First-principles data

ωB97M-V//ωB97X-D3(BJ) predicts that the gas-phase dissociative ionization e⁻ + Ta(OEt)2 → Ta(OEt) + OEt⁺ (rearranged) + 2 e⁻ (remark: not checked against measurements; a ground state's spin is unsure) has a thermochemical onset at 0 K of 11.67 eV. B2GP-PLYP-D3(BJ)//ωB97X-D3(BJ) gives the gas-phase DI process e⁻ + AsH(SiH3) → 2e⁻ + AsH⁺ + SiH3 (remark: not checked against measurements) a thermochemical onset at 0 K of 12.05 eV. PBE0-D3(BJ)//ωB97X-D3(BJ) gives the gas-phase ion-pair formation e⁻ + Ru(CO)3(py) → Ru(CO)3⁻ + pyridine⁺ + e⁻ (py: pyridine) (remark: not checked against measurements) a thermochemical onset at 0 K of 8.76 eV. ωB97M-V//ωB97X-D3(BJ) predicts that gas-phase CO⁺ formation via e⁻ + Cu(CO)3 → Cu(CO)2 + CO⁺ + 2e⁻ (remark: not checked against measurements) has a thermochemical onset at 0 K of 15.04 eV. ωB97M-V//ωB97X-D3(BJ) predicts that the reaction ZrCl2Br(g) + e⁻ → ZrClBr(g) + Cl⁻(g) (remark: not checked against measurements) has a thermochemical onset at 0 K of 1.67 eV. B2GP-PLYP-D3(BJ)//ωB97X-D3(BJ) gives H atom elimination from SiHCl2I upon gas-phase electron capture to leave the SiCl2I⁻ anion (remark: not checked against measurements) a thermochemical onset at 0 K of 0.67 eV. PBE0-D3(BJ)//ωB97X-D3(BJ) predicts that the gas-phase dissociative ionization e⁻ + BMe(OEt) → B(OEt)⁺ + CH3 + 2 e⁻ (remark: not checked against measurements) has a thermochemical onset at 0 K of 11.20 eV. PBE0-D3(BJ)//ωB97X-D3(BJ) predicts that the gas-phase dissociative electron attachment e⁻ + IrCp(CNMe) → Ir(CNMe) + Cp⁻ (CNMe: methyl isocyanide) (remark: not checked against measurements; a ground state's spin is unsure) has a thermochemical onset at 0 K of 1.44 eV. r2SCAN-D4//ωB97X-D3(BJ) predicts that O atom elimination from FeO(OH)2 upon gas-phase electron capture to leave the Fe(OH)2⁻ anion (remark: not checked against measurements) has a thermochemical onset at 0 K of 2.73 eV. CCSD(T)//ωB97X-D3(BJ) predicts that the gas-phase ion-pair formation e⁻ + OtBu → tBu⁺ + O⁻ + e⁻ (parent molecule: tert-butoxyl radical) (remark: not checked against measurements) has a thermochemical onset at 0 K of 9.31 eV. B2GP-PLYP-D3(BJ)//ωB97X-D3(BJ) predicts that the gas-phase dissociative electron attachment e⁻ + Mo(NMe2)4 → Mo(NMe2)3⁻ + NMe2 (remark: not checked against measurements; spin-contaminated; an electronic state is unsure) has a thermochemical onset at 0 K of 3.23 eV. r2SCAN-D4//ωB97X-D3(BJ) predicts that the gas-phase DEA channel Mo(CO)4(PH3) + e⁻ → Mo(CO)3(PH3)⁻ + CO (remark: not checked against measurements) has a thermochemical onset at 0 K of 0.43 eV. ωB97M-V//ωB97X-D3(BJ) predicts that the gas-phase dissociative electron attachment e⁻ + Mo(OMe)3 → Mo(OMe)2 + OCH3⁻ (remark: not checked against measurements; a ground state's spin is unsure) has a thermochemical onset at 0 K of 2.36 eV. ωB97M-V//ωB97X-D3(BJ) predicts that the gas-phase dissociative ionization e⁻ + AlH(OiPr) → AlH⁺ + OiPr + 2 e⁻ (remark: not checked against measurements) has a thermochemical onset at 0 K of 11.51 eV. PBE0-D3(BJ)//ωB97X-D3(BJ) gives the gas-phase ion-pair formation e⁻ + SiH2(NEt2) → SiH(NEt2)⁺ + H⁻ + e⁻ (remark: not checked against measurements) a thermochemical onset at 0 K of 9.27 eV. CCSD(T)//ωB97X-D3(BJ) predicts that the formation of the Si(OH)3⁺/OH⁻ ion pair in electron collisions with free Si(OH)4 molecules (remark: not checked against measurements) has a thermochemical onset at 0 K of 10.85 eV. PBE0-D3(BJ)//ωB97X-D3(BJ) gives the gas-phase dissociative ionization e⁻ + In(PH3) → In + PH3⁺ + 2 e⁻ (remark: not checked against measurements) a thermochemical onset at 0 K of 9.89 eV. PBE0-D3(BJ)//ωB97X-D3(BJ) predicts that the gas-phase dissociative electron attachment e⁻ + InCl2(SMe) → InCl(SMe)⁻ + Cl (remark: not checked against measurements) has a thermochemical onset at 0 K of 0.98 eV. r2SCAN-D4//ωB97X-D3(BJ) predicts that the gas-phase dissociative ionization e⁻ + (CH2SiH2)2 → C2H7Si2 (SMILES [CH]1[SiH2]C[SiH2]1) + H⁺ + 2 e⁻ (parent molecule: 1,3-disilacyclobutane) (remark: not checked against measurements) has a thermochemical onset at 0 K of 17.59 eV. CCSD(T)//ωB97X-D3(BJ) gives electron attachment to an isolated MgF(OH) molecule with dissociation into neutral MgF and the OH⁻ anion (remark: not checked against measurements) a thermochemical onset at 0 K of 2.93 eV. B2GP-PLYP-D3(BJ)//ωB97X-D3(BJ) predicts that the gas-phase dissociative ionization e⁻ + WCl5(SMe) → WCl5⁺ + SMe + 2 e⁻ (remark: not checked against measurements) has a thermochemical onset at 0 K of 10.17 eV. B2GP-PLYP-D3(BJ)//ωB97X-D3(BJ) predicts that the gas-phase dissociative ionization e⁻ + CrO2Cl(NH2) → CrO2Cl⁺ + NH2 + 2 e⁻ (remark: not checked against measurements) has a thermochemical onset at 0 K of 13.23 eV. r2SCAN-D4//ωB97X-D3(BJ) gives the gas-phase dissociative ionization e⁻ + Ru(C2Me2)(CO)4 → Ru(CO)4 + MeC≡CMe⁺ + 2 e⁻ (C2Me2: 2-butyne) (remark: not checked against measurements) a thermochemical onset at 0 K of 10.11 eV. PBE0-D3(BJ)//ωB97X-D3(BJ) gives O atom elimination from HSO2 upon gas-phase electron capture to leave the S(O)H⁻ anion (remark: not checked against measurements) a thermochemical onset at 0 K of 2.68 eV.